Relaxed structures from a DFT study of these cases:
- an O vacancy with added N near the interface of amorphous La2O3 on amorphous SiO2
- an O vacancy near the interface of amorphous La2O3 on amorphous SiO2

They can include metastable forms and reference structures, such as a clean host or a free molecule. Learned potentials proposed many of the starting structures, and made any amorphous part.

A periodic cell (La36NO123Si35, charge +3), relaxed in r2SCAN:
195
Lattice="11 0 0 0 11 0 0 0 26.0342" pbc="T T T"
O 5.816 8.195 0.245
O 4.76 5.829 0.278
O 0.973 8.222 0.315
La 1.357 0.866 0.375
O 7.474 10.93 0.591
O 2.845 3.358 0.709
La 8.835 3.017 0.782
La 10.386 6.479 0.824
O 10.03 0.461 0.859
O 0.271 3.381 0.945
O 3.031 10.477 1.003
La 2.856 7.21 1.362
O 6.126 3.253 1.473
O 8.798 4.946 2.257
La 7.264 8.998 2.315
O 5.405 10.675 2.277
O 0.993 6.191 2.52
O 9.5 8.253 2.502
La 6.345 5.314 2.676
O 1.323 0.92 2.995
O 8.694 2.048 2.95
La 2.255 4.065 3.027
O 3.978 5.659 3.145
La 6.484 1.537 3.197
O 2.872 8.467 3.313
La 3.271 10.685 3.332
La 10.133 10.995 3.343
O 6.36 7.493 3.886
O 7.872 10.385 4.169
La 10.888 7.365 4.268
O 6.821 3.873 4.419
La 9.359 3.942 4.359
O 3.41 2.767 4.593
O 0.749 4.152 4.898
La 4.064 7.272 4.923
O 10.262 1.583 5.154
O 10.66 9.492 5.233
O 5.989 1.235 5.537
O 9.195 6.179 5.532
La 1.482 1.842 5.598
O 2.915 10.773 5.805
La 7.627 8.393 5.904
O 1.692 7.362 5.965
La 5.174 3.467 6.058
La 8.255 0.999 6.162
O 3.958 5.487 6.52
O 5.418 8.252 6.706
La 1.615 5.236 6.924
La 1.346 9.469 6.897
La 4.879 10.705 7.255
O 8.704 2.971 7.463
O 7.433 10.422 7.516
O 1.589 2.861 7.725
La 8.695 5.548 7.849
O 6.295 4.789 8.079
O 8.374 7.798 8.059
O 4.949 2 8.167
O 10.911 5.253 8.505
La 4.92 6.557 8.527
O 3.171 9.646 8.538
O 0.201 10.797 8.619
La 10.557 2.649 9.164
La 7.024 2.761 9.187
O 2.858 5.609 9.213
La 9.177 9.736 9.219
La 3.196 3.014 9.432
O 8.76 1.247 10.036
O 8.65 4.388 10.087
La 1.829 10.126 10.358
La 0.842 5.982 10.488
O 10.888 8.427 10.54
O 1.023 3.624 10.692
O 2.541 1.299 10.827
O 5.898 6.64 10.949
N 2.75 7.666 11.112
O 3.747 8.319 11.445
O 8.394 9.703 11.443
O 6.516 2.753 11.527
O 4.012 3.849 11.623
La 6.351 8.714 11.834
La 7.951 5.172 12.063
La 8.283 1.033 12.261
O 5.833 10.975 12.348
Si 5.308 3.297 12.447
La 1.903 2.608 12.599
O 10.483 6.163 12.684
La 10.137 8.641 12.75
O 10.896 1.442 12.767
La 4.13 6.124 12.764
O 1.438 9.59 12.799
O 1.833 5.082 13.117
O 5.856 4.596 13.24
O 8.748 3.304 13.258
O 8.01 7.508 13.313
O 4.656 2.138 13.412
Si 5.019 0.549 13.608
Si 0.477 5.593 13.845
O 3.567 10.867 13.838
O 5.58 7.688 13.919
O 9.589 10.621 13.986
Si 2.147 10.127 14.135
Si 10.667 0.78 14.249
Si 7.041 7.685 14.631
Si 9.422 3.426 14.718
O 10.735 4.414 14.673
O 1.141 0.258 14.804
O 6.06 0.461 14.852
O 0.883 6.826 14.878
O 2.504 8.859 15.094
O 10.011 1.973 15.183
O 7.306 9.145 15.299
O 3.466 6.31 15.354
O 8.268 4.039 15.7
O 7.396 6.547 15.719
Si 2.205 7.38 15.658
Si 6.692 10.479 15.98
O 5.621 4.74 16.181
Si 7.223 5.082 16.386
Si 4.21 5.415 16.573
O 7.841 0.279 16.781
O 3.091 4.317 16.963
O 5.466 10.089 16.951
O 2.099 7.477 17.265
O 0.992 2.864 17.719
O 4.45 6.465 17.779
O 7.587 5.105 17.972
Si 8.324 1.097 18.083
O 9.928 1.312 18.084
O 7.581 2.533 18.215
Si 2.408 3.486 18.175
Si 3.304 7.463 18.374
Si 5.222 9.833 18.522
O 3.461 2.327 18.565
Si 10.776 2.526 18.742
O 3.92 8.907 18.658
O 9.773 3.798 18.913
Si 8.151 3.896 18.898
O 6.572 9.13 19.122
O 4.919 0.228 19.288
O 7.958 0.318 19.438
O 2.017 4.422 19.447
Si 3.823 1.305 19.763
O 2.766 6.893 19.759
Si 7.667 9.878 20.059
O 0.388 2.133 20.198
O 2.49 0.53 20.255
O 9.093 9.142 20.304
O 7.634 4.05 20.427
Si 2.546 5.497 20.523
O 4.436 2.211 20.973
Si 1.146 0.981 21.05
O 3.948 4.889 21.067
O 0.412 8.174 21.217
O 0.106 10.763 21.177
Si 10.33 9.367 21.346
O 6.886 10.121 21.451
Si 4.446 3.571 21.837
O 1.557 5.881 21.762
Si 7.489 3.812 22.006
Si 1.417 7.437 22.249
O 2.96 8.023 22.265
O 5.914 3.849 22.439
O 1.672 1.536 22.486
O 8.054 2.356 22.489
O 8.191 5.004 22.841
O 9.656 9.361 22.815
Si 6.396 10.035 22.94
O 3.513 3.377 23.164
O 4.849 9.616 23.196
Si 3.936 8.296 23.5
O 6.483 0.49 23.665
Si 2.493 2.198 23.703
O 0.896 7.742 23.755
O 7.257 8.945 23.765
Si 7.651 1.636 23.889
O 4.911 7.085 23.939
Si 8.844 8.68 23.998
O 9.101 7.104 24.163
Si 8.383 5.645 24.303
O 8.923 0.874 24.573
O 1.372 2.966 24.638
O 3.417 1.335 24.721
O 0.997 10.34 24.709
O 7.092 2.697 24.947
O 3.085 8.662 24.854
Si 1.38 8.825 24.912
O 6.947 5.927 25.061
O 9.295 4.838 25.325
Si 5.636 6.849 25.397
O 9.222 9.33 25.436
La 4.972 3.572 25.555
O 1.5 5.504 25.874
La 4.925 10.542 25.943
Si 8.911 10.874 25.894
Si 1.465 3.922 26.001

A periodic cell (La36NO123Si35, charge +3), relaxed in r2SCAN:
195
Lattice="11 0 0 0 11 0 0 0 26.0342" pbc="T T T"
O 4.689 5.822 0.246
La 1.333 0.877 0.34
O 0.925 8.207 0.339
O 5.819 8.166 0.286
O 2.761 3.394 0.635
O 7.426 10.873 0.586
La 8.742 2.993 0.734
O 9.983 0.463 0.808
La 10.287 6.469 0.828
O 0.169 3.34 0.899
O 3.014 10.472 1.01
La 2.755 7.058 1.342
O 5.973 3.259 1.518
O 8.715 4.997 2.134
La 7.273 9.043 2.418
O 5.363 10.657 2.424
O 0.871 6.104 2.522
O 9.517 8.341 2.567
La 6.34 5.348 2.673
O 1.351 1.089 2.874
O 8.558 2.06 2.865
La 2.469 3.864 3.01
O 3.986 5.663 3.158
La 10.103 0.143 3.263
La 6.348 1.618 3.338
O 2.624 8.322 3.313
La 3.101 10.594 3.341
O 6.345 7.548 3.967
La 9.567 4.038 4.177
La 0.19 7.64 4.164
O 3.682 2.523 4.428
O 7.977 10.327 4.38
O 6.882 4.025 4.451
O 1.019 3.957 4.826
La 4.017 7.305 4.935
O 0.374 9.935 4.87
O 10.225 1.802 5.01
La 1.471 1.74 5.529
O 9.844 5.923 5.588
O 6.184 1.369 5.722
O 3.092 10.723 5.806
La 7.463 8.549 6.013
La 5.241 3.557 6.077
O 1.734 7.503 6.123
La 8.468 1.031 6.307
O 3.863 5.487 6.434
La 1.46 5.25 6.793
O 5.3 8.292 6.798
La 1.373 9.637 7.002
La 4.91 10.86 7.297
O 1.643 2.832 7.61
O 8.725 3.051 7.592
O 7.395 10.4 7.6
La 8.755 5.611 7.739
O 10.557 0.249 7.819
O 8.765 7.929 7.87
O 6.338 4.933 7.986
O 5.005 2.163 8.249
O 10.857 5.117 8.549
La 4.747 6.546 8.508
O 2.987 10.264 8.599
La 10.62 2.541 8.961
O 2.721 5.444 9.107
La 9.219 9.847 9.152
La 7.042 2.967 9.265
La 3.146 2.951 9.402
O 8.869 1.377 10.072
O 8.426 4.724 10.189
O 4.682 8.496 10.18
La 0.873 5.857 10.419
O 0.278 8.714 10.544
O 0.98 3.586 10.735
La 2.59 10.025 10.803
O 2.502 1.274 10.941
O 5.878 6.654 11.008
N 4.546 7.383 11.048
O 8.413 9.806 11.421
O 6.493 2.411 11.582
O 4.095 3.794 11.602
La 6.322 8.894 11.969
La 8.071 5.312 12.233
La 8.519 1.15 12.256
O 4.741 10.595 12.339
Si 5.345 3.149 12.434
La 1.882 2.64 12.631
O 10.541 6.241 12.702
La 10.275 8.778 12.659
O 0.02 1.335 13.016
La 4.239 5.991 13.001
O 1.889 5.171 13.098
O 1.587 9.588 13.083
O 5.97 4.44 13.204
O 8.883 3.358 13.267
O 4.602 2.078 13.445
O 8.145 7.641 13.358
Si 4.699 0.459 13.693
Si 0.526 5.645 13.854
O 5.707 7.6 13.992
O 9.463 10.635 14.031
O 3.315 0.167 14.48
O 6.094 0.176 14.521
Si 10.593 0.697 14.466
Si 2.063 10.121 14.525
O 10.827 4.415 14.665
Si 7.18 7.694 14.681
Si 9.497 3.443 14.759
O 0.922 6.826 14.936
O 0.854 10.98 15.22
O 9.982 1.985 15.29
O 3.49 6.283 15.444
O 2.562 8.832 15.382
O 7.366 9.09 15.474
O 8.321 4.029 15.719
O 7.559 6.503 15.695
Si 2.211 7.32 15.792
Si 6.689 10.487 15.899
O 5.675 4.779 16.167
Si 7.285 5.082 16.402
O 7.774 0.427 16.641
Si 4.253 5.377 16.646
O 5.436 10.232 16.881
O 3.152 4.247 16.979
O 2.07 7.281 17.394
O 0.958 2.892 17.709
O 4.484 6.4 17.87
Si 8.273 1.125 18.018
O 7.607 5.123 17.989
O 9.881 1.32 18.065
O 7.544 2.559 18.209
Si 2.375 3.499 18.196
Si 3.33 7.414 18.434
Si 5.184 9.858 18.435
O 3.897 8.901 18.507
O 3.382 2.33 18.654
Si 10.749 2.517 18.734
O 9.749 3.784 18.947
Si 8.13 3.899 18.92
O 6.515 9.119 19.038
O 4.86 0.21 19.261
O 7.882 0.279 19.324
O 1.968 4.522 19.392
Si 3.77 1.261 19.799
O 2.87 6.929 19.874
Si 7.602 9.859 20.002
O 0.393 2.11 20.169
O 2.451 0.457 20.274
O 9.032 9.136 20.267
O 7.574 4.046 20.429
Si 2.529 5.504 20.544
Si 1.104 0.943 21.046
O 4.404 2.128 21.024
O 3.897 4.804 21.048
O 0.035 10.751 21.145
O 0.354 8.158 21.221
Si 10.266 9.351 21.323
O 6.812 10.099 21.393
O 1.523 5.881 21.768
Si 4.398 3.511 21.851
Si 7.434 3.804 22.008
Si 1.36 7.435 22.268
O 2.894 8.032 22.294
O 5.862 3.816 22.447
O 1.621 1.509 22.477
O 8.02 2.356 22.484
O 8.122 5.011 22.82
O 9.587 9.358 22.785
Si 6.327 10.037 22.896
O 3.452 3.36 23.168
O 4.783 9.624 23.176
Si 3.885 8.306 23.516
O 6.411 0.499 23.6
Si 2.426 2.183 23.701
O 7.198 8.969 23.741
O 0.832 7.729 23.772
Si 7.585 1.618 23.866
O 4.889 7.114 23.944
Si 8.78 8.677 23.973
O 9.024 7.101 24.124
Si 8.326 5.64 24.287
O 8.842 0.839 24.549
O 1.286 2.958 24.602
O 3.347 1.327 24.725
O 0.952 10.317 24.708
O 7.018 2.663 24.938
O 3.038 8.638 24.879
Si 1.331 8.805 24.935
O 6.894 5.903 25.061
O 9.252 4.823 25.282
Si 5.599 6.847 25.405
O 9.182 9.307 25.412
La 4.908 3.563 25.55
O 1.365 5.503 25.836
Si 8.857 10.845 25.873
Si 1.346 3.92 25.968
La 4.919 10.507 26.015

A periodic cell (La36NO123Si35, charge +4, net moment 1 μB), relaxed in r2SCAN:
195
Lattice="11 0 0 0 11 0 0 0 26.0342" pbc="T T T"
Si 1.374 3.801 0.179
O 1.31 5.423 0.197
O 5.649 8.065 0.271
O 0.945 8.184 0.253
La 1.326 0.728 0.409
O 7.399 10.821 0.556
La 8.784 2.969 0.768
La 10.204 6.623 0.771
O 9.96 0.393 0.858
O 2.787 3.296 0.861
O 0.17 3.105 1.003
O 3.035 10.256 1.016
La 2.906 7.276 1.28
O 6.037 3.341 1.588
O 8.856 4.98 2.19
O 5.392 10.649 2.336
O 0.977 6.065 2.432
La 7.216 9.039 2.403
O 9.515 8.272 2.522
La 6.544 5.372 2.776
O 8.608 2.014 2.949
O 4.18 5.917 2.89
O 1.274 0.675 2.965
La 2.822 4.053 3.183
La 10.055 0.001 3.317
La 6.328 1.615 3.302
La 3.241 10.582 3.347
O 2.601 8.332 3.391
O 6.435 7.543 4.028
O 3.806 2.28 4.229
La 9.701 3.896 4.164
La 0.172 7.55 4.196
O 7.854 10.329 4.283
O 6.932 3.995 4.529
O 1.057 3.838 4.703
La 4.056 7.237 4.926
O 10.322 1.595 5.122
O 10.807 9.523 5.239
La 1.573 1.712 5.504
O 3.637 5.07 5.636
O 10.011 5.822 5.577
O 6.142 1.311 5.684
O 3.001 10.659 5.863
La 7.535 8.519 6.011
La 5.268 3.488 6.127
O 1.821 7.387 6.07
La 8.342 1.041 6.224
La 1.427 5.167 6.726
O 5.365 8.183 6.858
La 1.421 9.441 7.037
La 4.899 10.746 7.346
O 1.597 2.786 7.611
O 8.743 2.96 7.564
O 7.434 10.399 7.559
La 8.763 5.513 7.743
O 8.637 7.807 7.931
O 6.158 4.88 7.995
O 4.973 2.014 8.223
O 10.882 5.16 8.531
O 3.186 9.745 8.654
O 0.185 10.922 8.665
La 4.877 6.631 8.753
O 2.865 5.466 8.874
La 10.634 2.546 9.133
La 7.043 2.839 9.244
La 9.225 9.731 9.23
La 3.186 3.059 9.354
O 8.474 4.586 10.04
O 8.773 1.309 10.081
La 0.894 5.99 10.383
O 10.988 8.471 10.51
La 1.818 10.246 10.466
O 1.026 3.686 10.676
O 2.496 1.382 10.825
N 3.071 7.63 10.89
O 5.875 6.724 10.979
O 8.42 9.706 11.437
O 3.707 8.521 11.492
O 6.545 2.763 11.56
O 4.057 3.92 11.564
La 6.363 8.79 11.899
La 7.984 5.235 12.091
La 8.308 1.068 12.295
O 5.835 0.028 12.384
Si 5.314 3.33 12.425
La 1.905 2.698 12.593
O 10.501 6.192 12.625
O 10.962 1.451 12.793
La 10.166 8.664 12.756
O 1.417 9.625 12.848
La 4.18 6.133 12.867
O 1.879 5.196 13.037
O 8.79 3.339 13.239
O 5.866 4.615 13.247
O 4.609 2.19 13.379
O 8.031 7.557 13.355
Si 4.995 0.61 13.627
Si 0.506 5.644 13.785
O 3.551 10.911 13.847
O 5.595 7.689 13.953
O 9.608 10.649 13.981
Si 2.15 10.145 14.179
Si 10.697 0.796 14.275
O 10.819 4.412 14.588
Si 9.47 3.467 14.698
Si 7.058 7.735 14.67
O 0.889 6.859 14.842
O 1.138 0.249 14.877
O 6.017 0.546 14.884
O 2.544 8.857 15.101
O 10.024 2.007 15.18
O 7.265 9.225 15.279
O 3.457 6.285 15.368
O 8.336 4.139 15.669
Si 2.208 7.381 15.659
O 7.417 6.622 15.775
Si 6.667 10.551 15.994
O 5.661 4.776 16.17
Si 7.261 5.132 16.397
Si 4.228 5.394 16.587
O 7.853 0.333 16.751
O 3.14 4.261 16.964
O 5.466 10.16 16.989
O 2.083 7.454 17.261
O 0.982 2.86 17.724
O 4.442 6.451 17.786
O 7.614 5.137 17.981
Si 8.314 1.13 18.074
O 9.919 1.318 18.119
O 7.589 2.575 18.184
Si 2.412 3.456 18.174
Si 3.292 7.452 18.369
Si 5.194 9.842 18.544
O 3.421 2.273 18.597
O 3.897 8.903 18.619
Si 10.775 2.533 18.766
O 9.779 3.812 18.933
Si 8.159 3.917 18.905
O 6.535 9.127 19.15
O 4.867 0.197 19.364
O 7.88 0.349 19.406
O 2.026 4.418 19.424
Si 3.773 1.281 19.823
O 2.765 6.885 19.758
Si 7.638 9.91 20.048
O 0.38 2.149 20.227
O 9.076 9.197 20.262
O 2.447 0.52 20.354
O 7.618 4.04 20.43
Si 2.525 5.487 20.514
O 4.387 2.205 21.015
Si 1.1 1.005 21.123
O 3.898 4.878 21.119
O 0.37 8.202 21.174
Si 10.284 9.387 21.339
O 0.046 10.799 21.266
O 6.905 10.162 21.465
O 1.501 5.883 21.72
Si 4.407 3.56 21.879
Si 7.454 3.804 22.005
Si 1.368 7.44 22.187
O 2.899 8.053 22.192
O 5.886 3.839 22.446
O 8.026 2.36 22.516
O 1.598 1.59 22.564
O 8.143 4.997 22.85
O 9.576 9.293 22.791
Si 6.333 10.093 22.922
O 4.774 9.689 23.118
O 3.507 3.357 23.23
Si 3.907 8.333 23.395
O 6.387 0.544 23.659
O 0.851 7.692 23.709
Si 2.441 2.226 23.78
O 4.971 7.181 23.775
O 7.175 9.033 23.817
Si 7.591 1.641 23.904
Si 8.75 8.67 23.988
O 8.954 7.092 24.201
Si 8.278 5.611 24.324
O 8.845 0.835 24.579
O 1.371 3.044 24.733
O 0.97 10.303 24.668
O 3.336 1.327 24.806
O 3.054 8.616 24.773
Si 1.351 8.784 24.845
O 7.05 2.686 24.992
O 6.825 5.851 25.08
Si 5.497 6.8 25.282
O 9.219 4.847 25.356
O 9.207 9.282 25.425
La 4.905 3.531 25.613
La 4.913 10.465 25.936
Si 8.848 10.816 25.883
O 4.432 5.785 25.953

A periodic cell (La36NO123Si35, charge +4, net moment 1 μB), relaxed in r2SCAN:
195
Lattice="11 0 0 0 11 0 0 0 26.0342" pbc="T T T"
La 1.312 0.811 0.317
O 4.703 5.875 0.309
O 0.861 8.115 0.33
O 5.789 8.224 0.257
O 2.819 3.225 0.638
La 10.489 6.127 0.646
O 7.361 10.965 0.556
La 8.654 2.973 0.722
O 9.936 0.486 0.813
O 0.178 3.508 0.851
O 2.987 10.394 1.028
La 2.803 7.179 1.381
O 6.077 3.357 1.467
O 8.78 5.072 2.088
La 7.088 9.181 2.372
O 0.906 6.168 2.528
O 5.345 10.727 2.474
La 6.379 5.436 2.64
O 1.375 1.184 2.803
O 8.565 2.137 2.873
La 2.531 3.89 3
O 4.018 5.723 3.16
O 9.319 8.878 3.233
La 10.155 0.277 3.28
La 6.316 1.739 3.341
O 2.648 8.382 3.357
La 3.066 10.688 3.389
O 6.319 7.634 3.929
La 9.616 4.132 4.162
La 0.303 7.737 4.211
O 3.838 2.54 4.324
O 6.923 4.137 4.428
O 7.966 10.405 4.373
O 1.134 3.997 4.851
La 4.077 7.349 4.942
O 0.588 10.104 4.852
O 10.277 1.912 5.012
La 1.492 1.807 5.604
O 9.935 5.987 5.584
O 6.336 1.435 5.703
O 3.201 10.82 5.849
La 7.549 8.548 6.011
La 5.323 3.597 6.074
O 1.766 7.559 6.109
La 8.597 1.095 6.379
O 3.958 5.535 6.457
La 1.529 5.299 6.832
O 5.39 8.263 6.836
La 1.481 9.718 7.041
La 4.996 10.914 7.319
O 8.843 3.086 7.602
O 7.449 10.419 7.557
O 1.663 2.896 7.652
O 10.657 0.282 7.801
La 8.861 5.624 7.793
O 8.747 7.933 7.899
O 6.427 4.922 7.962
O 5.049 2.198 8.201
La 4.887 6.507 8.459
O 10.977 5.239 8.6
O 3.107 10.243 8.646
La 10.679 2.64 9.097
O 2.886 5.46 9.113
La 9.278 9.88 9.187
La 7.119 2.935 9.263
La 3.219 2.999 9.427
O 8.922 1.345 10.066
O 8.528 4.605 10.142
O 4.018 8.168 10.4
La 1.046 5.94 10.504
O 0.2 8.94 10.514
O 1.036 3.706 10.78
La 2.35 10.172 10.847
O 2.404 1.397 10.904
N 3.328 7.531 11.227
O 6.093 6.57 11.352
O 8.351 9.77 11.406
O 6.469 2.314 11.512
O 4.128 3.771 11.627
La 6.331 8.752 11.928
La 8.061 5.33 12.181
La 8.491 1.119 12.271
O 4.678 10.468 12.274
Si 5.368 3.057 12.424
La 1.895 2.713 12.695
O 10.591 6.29 12.672
La 10.222 8.785 12.699
O 0.074 1.325 13.008
La 4.403 5.919 13.027
O 1.937 5.205 13.095
O 1.501 9.572 13.118
O 8.861 3.308 13.227
O 6.039 4.286 13.241
O 4.591 1.964 13.376
O 8.129 7.659 13.378
Si 4.678 0.342 13.627
Si 0.554 5.66 13.831
O 5.688 7.682 14.045
O 9.473 10.652 14.019
O 3.304 0.101 14.445
O 6.085 0.07 14.448
Si 10.618 0.706 14.459
Si 2.033 10.089 14.548
O 10.839 4.385 14.561
Si 9.494 3.433 14.707
Si 7.174 7.719 14.71
O 0.909 6.792 14.965
O 0.851 10.982 15.248
O 9.993 1.991 15.268
O 3.501 6.262 15.446
O 2.534 8.804 15.402
O 7.419 9.086 15.531
O 8.34 4.039 15.681
O 7.538 6.493 15.681
Si 2.212 7.284 15.8
Si 6.668 10.467 15.877
O 5.672 4.755 16.138
Si 7.284 5.065 16.374
O 7.71 0.458 16.612
Si 4.25 5.34 16.641
O 5.4 10.202 16.838
O 3.151 4.2 16.955
O 2.072 7.224 17.403
O 0.943 2.858 17.681
O 4.481 6.337 17.886
Si 8.238 1.112 17.999
O 9.848 1.299 18.029
O 7.607 5.106 17.959
O 7.517 2.545 18.213
Si 2.358 3.466 18.171
Si 3.331 7.361 18.439
Si 5.166 9.82 18.393
O 3.892 8.851 18.493
O 3.358 2.302 18.654
Si 10.729 2.484 18.701
O 9.739 3.756 18.933
Si 8.123 3.888 18.898
O 6.508 9.088 18.983
O 4.841 0.17 19.225
O 7.868 0.246 19.302
O 1.943 4.501 19.356
Si 3.751 1.211 19.774
O 2.878 6.887 19.888
Si 7.573 9.823 19.969
O 0.374 2.06 20.133
O 2.431 0.402 20.248
O 8.995 9.102 20.285
O 7.56 4.058 20.403
Si 2.5 5.457 20.527
Si 1.081 0.894 21.007
O 4.39 2.057 21.018
O 3.837 4.724 21.061
O 0.007 10.709 21.145
O 0.317 8.118 21.227
Si 10.232 9.315 21.33
O 6.748 10.035 21.351
Si 4.381 3.44 21.84
O 1.494 5.838 21.754
Si 7.408 3.828 21.976
Si 1.329 7.386 22.254
O 2.854 8.011 22.297
O 1.601 1.461 22.443
O 5.839 3.793 22.422
O 8.019 2.399 22.483
O 8.041 5.083 22.771
O 9.579 9.316 22.812
Si 6.307 9.991 22.865
O 3.482 3.252 23.194
O 4.761 9.6 23.207
O 6.427 0.463 23.547
Si 3.843 8.283 23.516
Si 2.431 2.079 23.672
O 7.173 8.912 23.707
Si 7.559 1.619 23.829
O 0.803 7.642 23.773
O 4.843 7.089 23.958
Si 8.752 8.661 23.999
O 9.015 7.087 24.219
Si 8.272 5.636 24.259
O 8.828 0.881 24.544
O 1.318 2.861 24.609
O 3.306 1.16 24.681
O 0.871 10.24 24.729
O 6.936 2.628 24.911
O 2.987 8.615 24.878
Si 1.276 8.732 24.928
O 6.855 5.899 25.067
O 9.184 4.715 25.176
Si 5.58 6.879 25.41
O 9.094 9.335 25.438
La 4.932 3.658 25.515
O 1.618 5.419 25.779
Si 1.467 3.84 25.944
La 4.828 10.562 25.916
Si 8.804 10.887 25.863

A periodic cell (La36NO123Si35, charge +4, net moment 1 μB), relaxed in r2SCAN:
195
Lattice="11 0 0 0 11 0 0 0 26.0342" pbc="T T T"
O 4.82 5.814 0.315
O 5.903 8.168 0.262
La 1.444 0.864 0.368
O 1.011 8.191 0.355
O 7.547 10.954 0.632
La 8.873 2.997 0.681
O 2.876 3.378 0.737
O 10.108 0.472 0.824
La 10.44 6.423 0.793
O 0.289 3.427 0.981
O 3.094 10.432 1.007
La 2.888 7.13 1.358
O 6.138 3.226 1.484
O 8.807 5.009 2.144
La 7.398 8.995 2.296
O 5.476 10.626 2.319
O 1.018 6.094 2.527
La 6.38 5.294 2.644
O 9.655 8.414 2.621
O 8.81 2.112 2.857
O 1.49 1.03 3.035
La 2.334 4.005 3.087
La 6.619 1.503 3.176
O 4.045 5.609 3.229
La 10.236 0.043 3.313
O 2.803 8.355 3.345
La 3.316 10.572 3.321
O 6.435 7.511 3.871
La 9.503 4.021 4.158
La 0.19 7.498 4.246
O 8.03 10.443 4.155
O 7.018 3.913 4.429
O 3.446 2.901 4.822
O 0.833 4.195 4.991
La 4.15 7.262 4.976
O 10.307 1.686 5.088
O 0.145 9.709 5.229
O 6.147 1.281 5.507
O 9.345 6.42 5.474
La 1.554 1.783 5.596
La 7.75 8.357 5.799
O 3.109 10.704 5.77
O 1.893 7.359 6.045
La 5.36 3.534 6.102
La 8.419 1.088 6.218
O 5.487 8.369 6.659
O 4.174 5.576 6.775
La 1.845 5.144 6.95
La 1.572 9.475 6.981
La 5.115 10.766 7.112
O 7.748 10.298 7.383
O 9.102 2.88 7.717
La 9.032 5.473 7.674
O 1.81 2.716 7.782
O 6.695 4.746 7.867
O 7.94 7.511 8.109
O 5.409 2.024 8.154
O 0.206 5.812 8.353
La 5.638 6.666 8.474
O 0.14 10.622 8.679
O 3.346 10.741 8.715
La 10.826 2.058 9.298
La 7.307 2.933 9.284
La 9.102 9.556 9.284
La 3.394 2.061 9.375
N 3.3 7.595 9.895
O 8.783 1.176 10.141
O 8.878 4.857 10.197
O 2.85 6.378 10.197
La 1.778 9.881 10.535
La 0.27 5.81 10.611
O 0.816 3.578 10.702
O 10.776 8.369 10.682
O 1.955 1.095 10.893
O 5.994 6.584 10.944
O 3.657 8.256 11.07
O 3.862 3.647 11.384
O 6.424 2.717 11.505
O 8.229 9.663 11.453
La 6.129 8.742 11.829
La 7.794 5.285 12.179
La 8.149 1.015 12.347
Si 5.134 3.251 12.325
O 5.668 10.985 12.416
La 1.709 2.68 12.582
La 3.934 6.105 12.584
O 10.753 1.47 12.887
O 10.224 6.193 12.879
La 9.94 8.658 12.885
O 1.282 9.564 12.887
O 1.644 5.206 13.019
O 5.58 4.591 13.113
O 8.617 3.304 13.275
O 7.802 7.535 13.344
O 4.468 2.15 13.356
Si 4.846 0.585 13.663
Si 0.341 5.613 13.914
O 5.355 7.655 13.858
O 3.394 10.896 13.895
O 9.421 10.644 14.054
Si 1.995 10.121 14.22
Si 10.518 0.79 14.351
O 10.723 4.305 14.646
Si 6.794 7.717 14.629
Si 9.318 3.433 14.722
O 0.962 0.208 14.912
O 5.878 0.564 14.917
O 0.768 6.794 14.975
O 2.393 8.842 15.14
O 7.045 9.21 15.218
O 9.822 1.976 15.268
O 3.356 6.277 15.345
O 8.21 4.186 15.657
Si 2.123 7.356 15.7
O 7.171 6.629 15.761
Si 6.535 10.537 15.997
O 5.535 4.71 16.164
Si 7.111 5.133 16.396
Si 4.123 5.393 16.556
O 7.748 0.267 16.772
O 3.014 4.297 16.977
O 5.352 10.127 17.004
O 2.044 7.461 17.306
O 0.954 2.824 17.753
O 4.393 6.447 17.757
O 7.505 5.113 17.972
Si 8.26 1.089 18.069
O 9.866 1.294 18.087
O 7.526 2.532 18.178
Si 2.369 3.455 18.201
Si 3.264 7.437 18.395
O 3.449 2.312 18.574
Si 5.17 9.82 18.574
O 3.886 8.871 18.71
Si 10.714 2.508 18.752
O 9.714 3.791 18.883
Si 8.092 3.892 18.873
O 6.543 9.119 19.127
O 4.876 0.199 19.369
O 7.898 0.316 19.43
O 1.992 4.375 19.491
Si 3.788 1.304 19.791
O 2.728 6.857 19.777
Si 7.648 9.869 20.054
O 0.3 2.132 20.225
O 2.436 0.558 20.27
O 9.086 9.152 20.301
O 7.583 4.026 20.41
Si 2.514 5.47 20.55
O 4.402 2.212 21
Si 1.097 1.001 21.07
O 3.928 4.891 21.098
O 0.408 8.174 21.248
O 0.084 10.765 21.212
Si 10.318 9.365 21.354
O 6.883 10.09 21.461
O 1.528 5.864 21.791
Si 4.432 3.573 21.856
Si 7.471 3.798 21.99
Si 1.408 7.422 22.274
O 2.963 7.982 22.298
O 1.64 1.561 22.505
O 8.042 2.34 22.473
O 5.905 3.839 22.459
O 8.193 4.992 22.812
O 9.641 9.359 22.824
Si 6.395 10.005 22.947
O 3.51 3.384 23.196
O 4.852 9.585 23.224
Si 3.949 8.255 23.523
O 6.488 0.462 23.676
Si 2.489 2.199 23.713
O 0.896 7.732 23.788
O 7.256 8.929 23.793
Si 7.653 1.613 23.869
O 4.941 7.056 23.969
Si 8.846 8.67 24.008
O 9.109 7.094 24.166
Si 8.411 5.625 24.272
O 8.936 0.872 24.567
O 3.419 1.328 24.728
O 1.382 2.952 24.683
O 1.036 10.316 24.754
O 7.097 2.673 24.934
O 3.109 8.61 24.889
Si 1.409 8.797 24.945
O 6.985 5.879 25.066
O 9.359 4.814 25.261
Si 5.692 6.825 25.412
La 4.992 3.556 25.539
O 9.233 9.319 25.451
O 1.537 5.506 25.858
Si 8.966 10.877 25.89
Si 1.493 3.925 26.029
La 4.992 10.5 25.959
